Computed values

HSE06 run on diamond cubic Si [Fd-3m], interstitial Co, charge +1, spin 1, about Td symmetry, nucleus: Si with 4 Si at 2.35 to 2.39 Å and 1 Co at 2.43 Å, 2.43 Å from the atom with the most spin, mean of 4 alike (remark: the isotropic part lacks core polarization) finished: eigenvalue of A(²⁹Si) closest to zero = -4.14 MHz, ²⁹Si principal hyperfine coupling constant (intermediate in magnitude) = -7.33 MHz, ²⁹Si A-tensor eigenvalue of greatest magnitude = -7.33 MHz
HSE06 run on 4H-SiC [#186], H interstitial (H_i), 4H polytype, charge 0, spin 1/2, about C3v symmetry, nucleus: Si with 4 C at 1.89 to 1.91 Å and 1 H at 1.94 Å, 1.94 Å from the atom with the most spin, mean of 3 alike (remark: this charge is never the stable one; the isotropic part lacks core polarization) finished: eigenvalue of A(²⁹Si) closest to zero = -30.3 MHz, ²⁹Si principal hyperfine coupling constant (intermediate in magnitude) = -32.2 MHz, ²⁹Si A-tensor eigenvalue of greatest magnitude = -32.4 MHz